At the r²SCAN level, Be2CdRbF8 [C2/m] shows a magnetic moment of 0.08 μB/atom.